Simulation summary

| formula | space group | theory | calculated band gap [eV] | experiment |
|---|---|---|---|---|
| BaAgO2 | P4/mmm, tetragonal | PBEsol | 0.00 | - |
| SrO | R3m | HSE06 | 3.88 | SrO (Fm-3m): band gap = 5.77 eV |
| scheelite-type lutetium arsenate | - | an optimally tuned hybrid with spin-orbit coupling | 7.01 | - |
| Na2V2B2O9 | R-3, rhombohedral | r2SCAN | 3.22 | - |